Calculated properties

When polar orthorhombic Hf0.5Zr0.5O2 whose cation sites are 6.25% Ga and 6.25% Sc, with 3.12% of the O sites vacant to compensate (unstressed, disorder represented by a single Hf14Zr14Ga2Sc2O62 quasirandom cell) is calculated with PBEsol (remark: a more distorted form of the stress-free polar phase is lower), the direction-averaged clamped-strain static permittivity is 25.5, the static dielectric constant along the long a axis at fixed strain is 21.2, the static dielectric constant along b at fixed strain is 25.5 and the static relative permittivity εr along the polar c-axis at constant strain is 29.8. We ran r2SCAN ΔSCF on r2SCAN+rVV10 geometries on a surface In atom (bonded to 4 O, and to Cl of the adsorbate; 1.1 Å below the adsorbate-free surface's top heavy atom) beside intact adsorbed GaCl3 on bare amorphous InGaZnO4 (coverage 0.86 per nm²) (remark: its lab check passed, but had no case like this; one small patch, and a learned potential made the glass; partly dissociated, with a bond stretched by over 18%; its calibration, in a metal, may not carry over) and found that its In 3d5/2 binding energy (referenced to the vacuum level of the adsorbate-free surface, calibrated to one measured line) is 450.47 eV. When an O vacancy with added S near the interface of amorphous Al2O3 on amorphous InGaZnO4 (2.4 Å into the amorphous InGaZnO4 from interface 1) is calculated with HSE06 (remark: one site in one model; a nearby site is lower; a lower state of another sort isn't counted; a lower structure may be missing; includes a wider rearrangement of the stack; not checked against measurements), the passivation reaction energy (negative if exothermic) exchanging atoms with orthorhombic S8 (Fermi level at mid-gap of amorphous InGaZnO4) is -1.16 eV and the energy of the passivation reaction with H2S that releases H2 (negative = exothermic), EF at midgap of amorphous InGaZnO4 is -0.74 eV. We ran HSE06 ΔSCF on r2SCAN+rVV10 geometries on an O atom (in C6MoO6; bonded to C; 2.2 Å above the adsorbate-free surface's top heavy atom; one of 4 alike) of reacted Mo(CO)6 (turned into C6H2MoNO6 (with NH2 from the slab, on Si)) on amorphous Si3N4 with 4.3 NH2 and 4.3 NH per nm² (coverage 0.86 per nm²) (remark: not checked against measurements; one small patch, and a learned potential made the glass; the surface is metastable, as it has a lower form; other products may be lower) and found that its core-level O 1s binding-energy shift (relative to O bonded to C in gaseous hexacarbonylmolybdenum) is -2.52 eV. When polar orthorhombic Hf0.5Zr0.5O2 (No. 29) with 9.38% of the anions replaced by N and 4.69% of the O sites vacant to balance charge (unstressed, disorder represented by a single Hf16Zr16O55N6 quasirandom cell) is calculated with HSE06 (remark: not checked against measurements; the polar phase is strongly distorted; a more distorted form of the stress-free polar phase is lower), the ⟨ε∞⟩ is 4.79. When the gas-phase ion-pair formation e⁻ + ReO2Me → ReO2⁻ + CH3⁺ + e⁻ is calculated with PBE0-D3(BJ)//ωB97X-D3(BJ) (remark: not checked against measurements), the thermochemical onset at 0 K is 10.96 eV. When wurtzite Al0.67Sc0.33N containing 4.17 at.% gadolinium relative to total cations (zero external stress, single Al30Sc16Gd2N48 SQS cell, lowest-lying free (unconstrained) switching path found, 48-f.u. cell) is calculated with HSE06 on r2SCAN+rVV10 geometries (remark: not checked against measurements), the polarisation switching barrier is 60.6 meV per formula unit. When a C atom (in C10H9Ru; bonded to 2 C and Ru, and to Ir of the surface) of the adsorbed product of the step RuCp2 → C10H9Ru* + H* (RuCp2 dissociates at a C-H bond of a ring) on 0.25 ML O(fcc)/Ir(111)-(2×2) (coverage = 0.98/nm2) is calculated with r2SCAN ΔSCF on r2SCAN+rVV10 geometries (remark: its lab check passed, but had no case like this; the product may have lower forms), the Fermi-referenced C 1s XPS binding energy calibrated to a single measured peak is 283.58 eV. We ran PBEsol on HSE06 geometries on interstitial Mn in diamond cubic Si (Fd-3m) (charge +1, spin 2, about C3v symmetry, nucleus: Si with 4 Si at 2.35 to 2.43 Å and 1 Mn at 2.78 Å, 2.78 Å from the atom with the most spin, mean of 3 alike) and found that its atomic spin population (Voronoi partitioning) is 0.012 electrons. We ran PBEsol ΔSCF on HSE06 geometries on an O atom (bonded to 2 Al at 1.69 to 1.71 Å with an angle of 98°; 2.9 Å from the defect's centre; 5.1 Å into the amorphous Al2O3 from the interface at the Ga face (0001) of GaN) at an O vacancy (charge +2; 4.8 Å into the amorphous Al2O3 from the interface at the Ga face (0001) of GaN) in a stack of Al2O3 on GaN(0001) (remark: atoms' shifts narrowly missed their lab check; one small model of the interface; the glass has partly ordered; includes a wider rearrangement of the stack) and found that its O 1s core-electron binding energy shift (ΔCEBE), zeroed at the interior average of the amorphous Al2O3 film without the defect is -1.29 eV, its initial-state part of ΔEB(O 1s) w.r.t. the mean EB of interior sites in amorphous Al2O3 with the defect absent is -1.14 eV and its final-state contribution to the O 1s core-level shift relative to the mean line inside defect-free amorphous Al2O3 is -0.15 eV. When gaseous SnCl4(OMe2) (name: tetrachloro(dimethyl ether)tin) is calculated with ωB97X-D3(BJ), the ∠(Cl–Sn–O)_max is 177 °. We ran DLPNO-CCSD(T)/CBS//B3LYP-D4 plus ωB97M-V/SMD solvation with no outer waters and a literature proton hydration energy on the aqueous half-reaction [SnF2(H2O)4]²⁺ + 2 e⁻ ⇌ [SnF2(H2O)] + 3 H2O (remark: the same calculation in ωB97M-V/SMD missed its lab check; the method's mean absolute error on like measurements is 0.29 V) and found that its standard electrode potential vs SHE is 0.78 V. When the gas-phase dissociative ionization e⁻ + SH(OiPr) → S(OiPr)⁺ + H + 2 e⁻ is calculated with CCSD(T)//ωB97X-D3(BJ) (remark: not checked against measurements), the thermochemical onset at 0 K is 11.71 eV. When the 18 In atoms in amorphous multicomponent oxide with In, Ga and Zn cations in a mole ratio of 1:1:2 (defect-free, melt-quenched sample 2) is calculated with r2SCAN with semicore states (remark: such values missed their lab check, which had only other elements; a learned potential made the glass), the mean absolute ¹¹⁵In quadrupolar coupling constant C_Q over all sites is 242 MHz, the mean indium-115 quadrupolar coupling magnitude C_Q for the 11 atoms with 5 oxygen nearest neighbours is 237 MHz and the mean indium-115 quadrupolar coupling magnitude C_Q for the 7 atoms with 6 oxygen nearest neighbours is 251 MHz. We ran HSE06 on an interstitially incorporated O2 molecule in amorphous indium-gallium oxide (In:Ga molar ratio of 3:1) (at a void-edge site hosting molecular O2 (S = 1) at q = 0, neither O coordinated to a metal, EF = EC, O2 gas reference) (remark: a learned potential made the glass; not checked against measurements, and a related check on crystals missed; without dispersion; one site in one model) and found that its defect formation energy E^f[X^q] for q = 0 is 1.42 eV, its defect formation energy E^f[X^q] for q = -1 is 1.03 eV and its defect formation energy E^f[X^q] for q = -2 is 0.74 eV. We ran HISS on C in an interstitial position in wurtzite aluminium nitride (P6_3mc, no. 186) (spin-polarized, total moment 1 μB at charge state -1 and 0 μB at charge state -2, not the lowest-energy structure but a metastable one at charge state -1) and found that its ΔQ (-1/-2) is 1.29 amu^½ Å and its max. atomic displacement, -1/-2 is 0.12 angstrom. When an O atom (bonded to 3 Ga at 1.82 to 1.91 Å) in Ga2O3 with an amorphous structure (defect-free, melt-quenched sample 1) is calculated with LAK on r2SCAN geometries (remark: such values missed their lab check; a learned potential made the glass), the ¹⁷O quadrupolar coupling constant C_Q is 5.79 MHz. We ran RPBE on rescaled rev-vdW-DF2 geometries on the Co/Si-terminated CoSi(100) slab with B substituted for one of its top-layer Si atoms (remark: the same calculation in rev-vdW-DF2 missed its lab check on pure metals; the clean slab may be magnetic) and found that its substitutional impurity formation energy (μ_B set by gaseous BH3 minus 3/2 H2, μ_Si by bulk solid Si) is 0.48 eV. When SiClN(C(CH3)(NCH3))(CH3)* → Me-amd* + SiCl* on Si-terminated RhSi(011) (MnP-type, b < a < c) (Me-amd: N,N'-dimethylacetamidinate) is calculated with optB88-vdW//rev-vdW-DF2 (remark: the same calculation in rev-vdW-DF2 missed its lab check), the activation barrier relative to the adsorbed reactant is 0.70 eV. When a vacancy of Sn in free-standing monolayer SnO is calculated with HSE06, the most positive thermodynamically stable charge is 1 e and the most negative stable charge state is -2 e. We ran scalar-relativistic r2SCAN on the Rb–Ta pair (neutral atoms, isolated) (lowest state found, head-on (180° c.m. scattering), c.m. energies) (remark: not checked against measurements; lacks spin-orbit coupling, which matters here) and found that its internuclear separation at closest approach for E = 1 eV is 2.300 angstrom, its internuclear separation at closest approach for E = 3 eV is 2.063 angstrom, its internuclear separation at closest approach for E = 10 eV is 1.764 angstrom, its internuclear separation at closest approach for E = 30 eV is 1.490 angstrom and its internuclear separation at closest approach for E = 100 eV is 1.190 angstrom. We ran transition-state theory on HSE06-D3(BJ)//r2SCAN+rVV10 on the reaction H* + H* → H2(g) (recombinative desorption; both atoms leave one Ge atom) with both atoms from the first of two neighbouring top atoms that aren't dimerised (GeH-H and GeH-H) on H-covered Si(001)-2×1, with its top three layers of Ge (2.36 nm² surface cell) (remark: r2SCAN+rVV10 missed its lab check on barriers) and found that its lg(k/s⁻¹) at 400 °C is 1.3, its lg(k/s⁻¹) at 600 °C is 4.2, its lg(k/s⁻¹) at 800 °C is 6.0 and its lg(k/s⁻¹) at 1000 °C is 7.2. When the Ge–H oxidation reaction between the germanium model cluster GeH(GeH3)2-H and H2SO5 in water (concerted oxidation pathway, 3 extra explicit waters, 1 mol L⁻¹ pre-associated etchant) is calculated with r2SCAN-D4/SMD//B3LYP-D4 (remark: this method missed its lab check), the free energy of the pre-reaction complex with respect to the isolated reactants at 25 °C is 26.7 kJ mol⁻¹, the ΔGTS vs. isolated reactants (Ge–O + H–O formation, Ge–H + O–O scission, T = 25 °C) is 62.1 kJ mol⁻¹ and the ΔG of the product complex vs. separated reactants (25 °C) is -357.4 kJ mol⁻¹. When the Mo_n cluster (n = 6) adsorbed on a 1T-phase PtSe2 monolayer (most stable structure located, not reacted with the substrate) is calculated with r2SCAN+rVV10 (remark: this method missed its lab check; a larger cell may hold a lower, longer shape; rests on an intact structure that is metastable against reacting with the surface), the binding energy per atom relative to isolated adatoms (positive = bound) is 1.89 eV, the adatom detachment energy (one atom, final state an isolated adatom) is 3.07 eV, the formation energy per atom relative to the bulk metal is 2.47 eV, the binding energy per atom relative to free atoms (positive = bound) is 3.52 eV, the ΔE of fission into supported clusters of size 4 and 2 is 4.21 eV and the ΔE of fission into supported clusters of size 3 and 3 is 3.84 eV.